Computed values

According to MACE-MPA-0 (machine-learned potential), chalcopyrite magnesium silicon nitride [No. 122] (biaxially strained by +2.25% in the (001) plane, cell otherwise fixed) has an energy difference ΔE with respect to the unstrained lattice of 12.42 meV/atom and an average of the two in-plane principal stresses (tension taken as positive) of 7.831 GPa.
According to DFT-PBEsol, W2MoSi6 [No. 21] ((100)-plane biaxial strain: -1.2%) has an energy difference ΔE with respect to the unstrained lattice of 6.609 meV/atom and an average of the two in-plane principal stresses (tension taken as positive) of -6.791 GPa.
According to PBE+D3(BJ), 2H-tungsten diselenide [No. 194] (uniaxial strain ε = -1.5% along [0001]) has an energy difference ΔE with respect to the unstrained lattice of 1.097 meV/atom and a uniaxial stress (tension positive) of -1.145 GPa.
According to DFT-PBEsol, PbMg2SeTe2 [No. 44] (uniaxial strain ε = +1% along [010]) has an energy difference ΔE with respect to the unstrained lattice of 0.194 meV/atom and a uniaxial stress (tension positive) of 0.177 GPa.
According to SevenNet-l3i5 (machine-learned potential), ZrMnAuIn [No. 99] (biaxially strained by +3% in the (110) plane, cell otherwise fixed) (remark: doubtful: it relaxed to a cell whose proportions differ from the given one's by over 8%) has an energy difference ΔE with respect to the unstrained lattice of 26.02 meV/atom and an average of the two in-plane principal stresses (tension taken as positive) of 6.564 GPa.
According to PET-OMat-S (machine-learned potential), Ba2ZrTiO6 [No. 123] ((001)-plane biaxial strain: -1.5%) has an energy difference ΔE with respect to the unstrained lattice of 6.509 meV/atom and an average of the two in-plane principal stresses (tension taken as positive) of -5.049 GPa.
According to PET-OMat-S (machine-learned potential), Ag6SiMoO8 [No. 146] ((10-10)-plane biaxial strain: +1.5%) has an energy difference ΔE with respect to the unstrained lattice of 1.255 meV/atom and an average of the two in-plane principal stresses (tension taken as positive) of 0.805 GPa.
According to PET-OMat-S (machine-learned potential), Fe2PtPdNi8 [No. 10] ((001)-plane biaxial strain: +3%) has an energy difference ΔE with respect to the unstrained lattice of 20.91 meV/atom and an average of the two in-plane principal stresses (tension taken as positive) of 9.236 GPa.
According to PET-OMat-S+D3(BJ) (machine-learned potential), InGaSe2 [No. 160] ((0001)-plane biaxial strain: +1%) has an energy difference ΔE with respect to the unstrained lattice of 1.485 meV/atom and an average of the two in-plane principal stresses (tension taken as positive) of 0.869 GPa.
According to rigid-ion Morse (force field), Ba2SrTi3O9 [P3m1] (-0.75% biaxial strain in the (001) plane) (remark: doubtful) has an energy difference ΔE with respect to the unstrained lattice of 1.765 meV/atom and an average of the two in-plane principal stresses (tension taken as positive) of -2.989 GPa.
At the DFT (LDA) level, ScInN2 [C2/m] (+1% biaxial strain in the (001) plane, other dimensions held) shows an energy difference ΔE with respect to the unstrained lattice of 3.497 meV/atom and an average of the two in-plane principal stresses (tension taken as positive) of 4.658 GPa.
According to DFT-PBE, Si3Ge3N8 [No. 6] ((001)-plane biaxial strain: -0.75%) (remark: doubtful: it includes the strain energy of another functional's geometry) has an energy difference ΔE with respect to the unstrained lattice of 5.232 meV/atom.
According to DFT-PBEsol, Ta2AsP [Imm2] (+0.8% biaxial strain in the (100) plane) has an energy difference ΔE with respect to the unstrained lattice of 2.044 meV/atom and an average of the two in-plane principal stresses (tension taken as positive) of 2.573 GPa.
According to SevenNet-l3i5 (machine-learned potential), wurtzite zinc(II) oxide (uniaxial strain ε = +2% along [1-100]) has an energy difference ΔE with respect to the unstrained lattice of 1.717 meV/atom and a uniaxial stress (tension positive) of 2.250 GPa.
At the DFT-PBE level, hexagonal diamond Si [P63/mmc] (-1.2% uniaxial strain along [1-100]) shows an energy difference ΔE with respect to the unstrained lattice of 1.542 meV/atom and a uniaxial stress (tension positive) of -1.991 GPa.
At the DFT-PBE level, Cd2SO [No. 123] ((110)-plane biaxial strain: -1%) shows an energy difference ΔE with respect to the unstrained lattice of 1.945 meV/atom and an average of the two in-plane principal stresses (tension taken as positive) of -1.812 GPa.
At the PET-OMAD-S (machine-learned potential) level, Mg2SnSiN4 [No. 82] ((001)-plane biaxial strain: +2%) shows an energy difference ΔE with respect to the unstrained lattice of 3.403 meV/atom and an average of the two in-plane principal stresses (tension taken as positive) of 2.284 GPa.
At the PET-OMat-S (machine-learned potential) level, LaNiHgSi [No. 65] ((001)-plane biaxial strain: -1%) shows an energy difference ΔE with respect to the unstrained lattice of 1.801 meV/atom and an average of the two in-plane principal stresses (tension taken as positive) of -1.440 GPa.
At the DFT-r2SCAN level, HfZr2TiO8 [No. 21] (uniaxial strain ε = -1.6% along [001]) shows an energy difference ΔE with respect to the unstrained lattice of 1.429 meV/atom and a uniaxial stress (tension positive) of -2.087 GPa.
At the AM05 level, YH3 [Fm-3m] (+2.4% biaxial strain in the (001) plane, other dimensions held) shows an energy difference ΔE with respect to the unstrained lattice of 5.458 meV/atom and an average of the two in-plane principal stresses (tension taken as positive) of 4.265 GPa.
According to PBE+D3(BJ), Sb2SSeI2 [P21/m] (-0.8% uniaxial strain along [001]) has an energy difference ΔE with respect to the unstrained lattice of 0.161 meV/atom and a uniaxial stress (tension positive) of -0.199 GPa.
According to PET-OMat-S (machine-learned potential), HfSi2O6 [No. 21] (biaxially strained by -2.4% in the (100) plane, cell otherwise fixed) has an energy difference ΔE with respect to the unstrained lattice of 13.72 meV/atom and an average of the two in-plane principal stresses (tension taken as positive) of -5.408 GPa.
According to r2SCAN+D3(BJ), In3GaSe3S [No. 156] (sheared by +2.25% between the [1-100] and [0001] axes) has an energy difference ΔE with respect to the unstrained lattice of 0.426 meV/atom and a τ of 0.224 GPa.
At the rVV10 level, IrCo3Si4 [R3] (-1% uniaxial strain along [0001]) shows an energy difference ΔE with respect to the unstrained lattice of 1.042 meV/atom and a uniaxial stress (tension positive) of -2.869 GPa.